Computed values

- SrPd2PtAs (space group P4/nmm): DFT-r2SCAN principal component of the electric field gradient at the strontium site 1.59 ×10²¹ V/m², EFG asymmetry parameter η at the Sr site 0.00, abs(C_Q) for Sr 11.8 MHz, frequency of the uppermost Sr NQR line 1.96 MHz, principal component of the electric field gradient at the arsenic site 1.72 ×10²¹ V/m², EFG asymmetry parameter η at the As site 0.00
- PdNi2CoN (space group P4/mmm, no. 123): DFT-r2SCAN real part of the relative permittivity at 633 nm -2.9, imaginary dielectric function ε_2(633 nm) 16